Calculated properties

Calculations on a Br atom (bonded to Si) of intact adsorbed SiBr4 on Ru(0001), with a quarter layer of O in hcp hollows (2×2) (coverage 0.99 per nm²) with r²SCAN ΔSCF on r²SCAN+rVV10 geometries (remark: not checked against measurements; at best metastable, as a reacted form is lower) yield a core-level Br 3d5/2 binding-energy shift (relative to Br bonded to Si in gaseous SiBr4, after adding the adsorbate-free surface's work function) of -1.96 eV, an initial-state part of the Br 3d5/2 shift (relative to Br bonded to Si in gaseous SiBr4, after adding the adsorbate-free surface's work function) of 0.25 eV and a final-state (screening) part of the Br 3d5/2 shift (relative to Br bonded to Si in gaseous SiBr4, after adding the adsorbate-free surface's work function) of -2.21 eV.